Simulation summary

1. SrFeCO2 (space group P4/mmm), +1.5% uniaxial strain along [001]: r2SCAN+rVV10 net moment 0.37 μB per atom
2. BaFe$_2$N$_2$O$_8$ (space group P1): PBE+U net moment 0.61 μB per atom
3. VGeO4 (space group I41md): PBEsol net moment 0.17 μB per atom
4. Sr$_2$RhO$_4$ (space group I4/mmm): PBE net moment 0.16 μB per atom
5. monoclinic MnSb$_2$S$_4$: LDA net moment 0.71 μB per atom
6. La$_2$Co$_3$ (space group Cmce): PBE net moment 0.39 μB per atom
7. Ti$_2$CrN$_3$ (space group Immm): PBEsol net moment 0.31 μB per atom
8. Li3Co2ZnO6 (space group C2/m): PBEsol net moment 0.08 μB per atom
9. Cd$_3$Pr (space group R$\bar{3}$m), +2% biaxial strain in the (0001) plane: LDA net moment 0.00 μB per atom
10. Gd$_2$Ru$_5$In$_9$ (space group I4/mmm): PBE+U net moment 0.00 μB per atom
11. Cs$_2$AgCrCl$_6$ (space group P$\bar{3}$m1), +1% uniaxial strain along [11-20]: HSE06 net moment 0.30 μB per atom
12. BaMnAsCl (space group Cm), +2.4% biaxial strain in the (001) plane: HSE06 net moment 0.00 μB per atom
13. HfNbTi2O8 (space group Cmmm): TPSS net moment 0.08 μB per atom
14. MnFeCo$_3$Ni$_3$ (space group P$\bar{4}$m2), at 12 GPa: vdW-DF net moment 1.28 μB per atom
15. BiCo$_6$InN$_2$ (space group P4/mmm): PBE net moment 0.57 μB per atom
16. VSSe, nanosheet, -0.5% biaxial strain in its plane: PBE net moment 0.33 μB per atom
17. VNiSi (space group F$\bar{4}$3m), +3.38% shear strain between [001] and [110]: PBE net moment 0.28 μB per atom
18. ReHf3S4Se4 (space group P3m1), at p = 4 GPa: SCAN net moment 0.02 μB per atom
19. HNiO$_2$ (space group C2/m): r2SCAN+rVV10 net moment 0.00 μB per atom
20. Cd4Mn2S3Se3 (space group P3m1): revTPSS net moment 0.83 μB per atom
21. Co$_3$Pd$_3$In$_2$Bi$_2$ (space group Pmm2): revPBE net moment 0.27 μB per atom
22. Bi$_2$FeAlO$_6$ (space group R3): PBEsol (remark: not the ground state) net moment 0.50 μB per atom
23. Li$_{10}$Mn$_3$F$_{16}$ (space group R$\bar{3}$m): r2SCAN net moment 0.17 μB per atom
24. rhombohedral BiFeO$_3$: AM05 net moment 0.00 μB per atom [measured: BiFeO3 (perovskite): saturation moment per atom = 0.01 μB (in a saturating field, 5 K, weak ferromagnetism of canted antiferromagnet, epitaxial film, SQUID magnetometry)]